First-principles data

Formula  Method  Remark  Reaction energy (each species adsorbed separately) [eV]
decomposition of the BCl adsorbate to B and Cl adatoms on rhodium (100)  RPBE//rev-vdW-DF2  not checked against measurements  -0.37